Simulation summary

With mBEEF, we obtain for ZnCoMn2 in P4mm, No. 99 ((100) biaxial strain, ε = +1.5%) a calculated energy band gap of 0.00 eV.